DFT results

tetragonal Au1 Ti4 Zn1 (P4/mmm), (110)-oriented surface, t_film = 6.4 Å by BLYP -> E_vac − EF 3.12 eV
monoclinic Fe1 Ir2 (C2/m), (100)-oriented surface, t_film = 14.0 Å by GGA-PBEsol (remark: not the ground state) -> theoretical Eg 0.00 eV
monoclinic Be1 Li1 N1 (P2_1/c), (001)-oriented surface, t_film = 9.4 Å by PBEsol+D3(BJ) -> E_vac − E_CBM 3.45 eV
monoclinic Pt1 S1 Se1 (Cm), 2D sheet, 1L nanosheet by optB88-vdW -> theoretical Eg 1.54 eV